First-principles data

Task: estimate the r2SCAN result for an O atom (bonded to 2 In, 1 Ga and 1 Zn; 3.12 Å from the defect) at an O vacancy holding one H (charge -1; as H on metal; the missing O was bonded to 2 Ga and 1 Zn; nearest metals Zn at 1.6 Å, Ga at 1.8 Å, Ga at 1.9 Å, Zn at 3.2 Å and In at 3.3 Å) in amorphous-phase InGaZnO4 (remark: such values missed their lab check; a learned potential made the glass; it may ionize in a larger cell; metals trap two of the electrons, and in HSE06 such forms are almost never as stable as charge +1).
Answer: C_Q (e²qQ/h) of ¹⁷O 2.19 MHz and asymmetry parameter of the nuclear quadrupole interaction 0.82